First-principles data

SiCl₄ (I4̄3m, cubic), at a pressure of 1.5 GPa by DFT-LDA → V/N 25.7 Å^3/atom